{"formula": "bare β-Si3N4(0001)", "case": "C atom (in CH3; bonded to 3 H, and to Si of the surface) of reacted SiHMe3 (split into C2H7Si (on N and Si) and CH3 (on Si)), coverage 0.67 per nm²", "xc": "r²SCAN ΔSCF on r²SCAN+rVV10 geometries", "remark": "its lab check passed, but had no case like this; the surface is metastable, as it has a lower form; other products may be lower", "C 1s binding energy (referenced to the vacuum level of the adsorbate-free surface, calibrated to one measured line) [eV]": 289.24}
{"formula": "cubic Ir (iridium)", "sg": "Fm-3m", "case": "(111) cleavage with Zr replacing Ir atoms at the fracture plane, zirconium sheet concentration 3.91/nm², equivalent to 1 in every 4 primitive planar cells, neutral supercell, split at an interlayer distance of 2.22 Å", "xc": "r2SCAN", "remark": "this method missed its lab check", "E_seg per Zr atom (bulk → relaxed cleavage surface, negative values weaken cohesion) [eV]": -0.35, "relative change in relaxed cleavage energy compared with the pristine crystal [%]": -4.3}